1. ZnSb2 (space group P43212), (100) surface, 8.9 Å film: r²SCAN EA 4.02 eV
2. rhombohedral ScRu2CoGa4 (space group R-3m), (11-20) face, 10.6-Å-thick slab: r²SCAN+rVV10 electron work function 4.58 eV
3. rhombohedral InNiO3 (space group R3c), (11-20) face, 5.2-Å-thick slab: PBEsol+DMFT max. long-lived d moment (PM state) 1.026 Bohr magnetons, maximum equal-time d-shell moment 1.389 Bohr magnetons
4. monoclinic Zn6Sb3AsO12 (space group Pc): GGA-PBEsol formation energy per atom -1.38 eV/atom
5. tetragonal ScHf2Al9 (space group P4/mmm), gallium replacing aluminum (Ga_Al) (site 4 of 4), 1-in-36 replacement: r²SCAN substitution energy E_sub -0.01 eV
6. cubic Hf4NiPd7Sn4 (space group P-43m): HSE V/N 17.4 Å³/atom
7. ScPtAl (space group Pnma): SevenNet-l3i5 (machine-learned potential) compression modulus 130 GPa
8. orthorhombic Al2AsSb (space group Pmc21): GGA-PBEsol formation energy per atom -0.25 eV/atom
9. La2PdAl2 (space group C2/m), Ga substituting for Al (4-fold site), 1 in 12: r²SCAN substitution energy E_sub -0.21 eV
10. TiNbAlN (space group P-6m2), (11-20) surface, 7.5 Å film: HSE electron work function 3.29 eV
11. tetragonal FrLiMgTe2 (space group I-4m2), (100) face, 13.9-Å-thick slab: r²SCAN ionization potential (IP) 4.79 eV
12. cubic Rb2LiInF6 (space group Fm-3m), strontium replacing rubidium (Sr_Rb), 1-in-8 replacement: PET-OMat-S (machine-learned potential) substitution energy E_sub -1.63 eV
13. Ga2BP2Sb (space group F222): GGA-PBEsol mean density of states in a window of roughly ±0.4 eV centred on EF 0.207 states/eV per atom
14. orthorhombic ScZnGaAl (space group Pmmm), neutral aluminum on the gallium site (Al_Ga), supercell size: 32 atoms: r²SCAN mean density of states in a window of roughly ±0.4 eV centred on EF 0.295 states/eV per atom
15. monoclinic Ta6MoC7 (space group C2/m), vanadium replacing tantalum (site 1 of 3), 1-in-18 replacement: r²SCAN substitution energy E_sub 0.41 eV
16. rock-salt CrN (space group Fm-3m), (001) surface, 18.2 Å film: HSE (remark: not the ground state) maximum atom-resolved spin moment 2.929 Bohr magnetons
17. cubic NbV2 (space group Fd-3m), neutral niobium on the vanadium site (Nb_V), Nb-rich environment, 24 atoms per supercell: r²SCAN+SOC ΔEf 0.29 eV
18. trigonal MgPbSnSe3 (space group P3m1): r²SCAN reciprocal of the direction-averaged inverse hole effective mass 0.184 m_e
19. triclinic LiC2HO2 (space group P-1), (010) face, 14.1-Å-thick slab: optB88-vdW surface energy 0.45 J/m2
20. rhombohedral Hf6ZrCN6 (space group R3m), neutral carbon on the nitrogen site (C_N) (site 2 of 6), supercell size: 56 atoms: r²SCAN mean density of states in a window of roughly ±0.4 eV centred on EF 0.267 states/eV per atom
21. monoclinic Zr2Ta3Ge4 (space group P21/c), scandium replacing tantalum (Sc_Ta) (14-fold site), 1-in-12 replacement: HSE12s mean density of states in a window of roughly ±0.4 eV centred on EF 0.251 states/eV per atom
22. trigonal TiNbSi (space group P31m), molybdenum replacing titanium (Mo_Ti), 1-in-9 replacement: r²SCAN+SOC mean density of states in a window of roughly ±0.4 eV centred on EF 0.736 states/eV per atom
23. monoclinic MgCdTe2 (space group Cm), (010) face, 6.9-Å-thick slab: HSE calculated direct band gap 2.752 eV
24. trigonal Na2RuF6 (space group P-31m), neutral ruthenium on the sodium site (Ru_Na), 27-atom supercell, elemental reference states: SevenNet-0 (machine-learned potential) ΔEf 5.20 eV
25. Ca5As3 (space group P63/mcm): GGA-PBEsol mean density of states in a window of roughly ±0.4 eV centred on EF 0.267 states/eV per atom
26. hexagonal Ti5Sn3O (space group P63/mcm), neutral tin on the titanium site (Sn_Ti) (8-fold site), 36-atom supercell, elemental reference states: r²SCAN ΔEf 2.80 eV
27. monoclinic BaWO4 (space group P21/m), (001) face, 14.6-Å-thick slab: SOGGA (remark: doubtful: the result may owe much to the strain of another method's geometry) EA 3.12 eV
28. L12 Fe3Ga (space group Pm-3m), Be substituting for Fe, 8.33% Be: GGA-PBEsol lattice parameter a 3.577 Å, average bond length at the dopant site (12 nearest neighbors) 2.513 Å, lattice volume change on a per-atom basis -1.758 %
29. tetragonal Fe2B (space group I4/mcm), (100) face, 7.5-Å-thick slab: HSE (remark: doubtful) electron work function 3.17 eV; vs expt.: Fe2B (I4/mcm): work function = 3.3 eV
30. orthorhombic Si2GeSn (space group Ama2), (100) face, slab thickness 8.0 Å, H-passivated: r²SCAN ionization potential (IP) 4.71 eV
31. Al6P2As3Sb (space group Pmm2): CAM-B3LYP calculated band-gap energy 3.99 eV
32. orthorhombic MgRuO4 (space group Pnc2): DFT-LDA mean density of states in a window of roughly ±0.4 eV centred on EF 0.632 states/eV per atom